{"compound": "Pb2HfVO6", "space_group": "P4mm", "method": "PBE+U", "energy of formation [eV/atom]": -2.55}